Computed values

- CH₂C/Ir(111): rev-vdW-DF2 nearest surface Ir distance from adsorbate C 1.99 angstrom, d(C–C) in the adsorbate 1.42 angstrom, C-H bond length of the adsorbed species 1.09 angstrom